DFT results

optB88-vdW+U gives VTe2 (P-6m2) (+2% biaxial strain in the (0001) plane) a total magnetic moment per atom of 0.55 Bohr magnetons per atom.

PBEsol+SOC predicts that MnGe2SeTe2 (P3m1) (remark: not the ground state) has a total magnetic moment per atom of 0.83 Bohr magnetons per atom.

DFT (PBEsol) predicts that tetragonal Rh₂FeAl (P4/mmm) has a total magnetic moment per atom of 1.03 Bohr magnetons per atom.

PBEsol+SOC gives rhombohedral Ta₂CrMn₃ (R3̄m) a total magnetic moment per atom of 0.40 Bohr magnetons per atom.

vdW-DF2 gives monoclinic ordered MgScMo₀.₅W₀.₅O₄ (C2/m) (uniaxial strain ∥ [010]: -0.75%) (remark: not the ground state; doubtful: the run may have ended in a false, metastable or unconverged electronic or spin state) a total magnetic moment per atom of 0.01 Bohr magnetons per atom.

DFT (PBEsol) predicts that tetragonal PdFeOTe (P4/nmm) (uniaxial strain ∥ [110]: -1%) has a total magnetic moment per atom of 0.77 Bohr magnetons per atom.

DFT (PBEsol) predicts that tetragonal Mn₂CoPt (P4/mmm) has a total magnetic moment per atom of 0.69 Bohr magnetons per atom.

DFT (PBEsol) predicts that rhombohedral Rh₂PtCoAl₄ (R3̄m) has a total magnetic moment per atom of 0.12 Bohr magnetons per atom.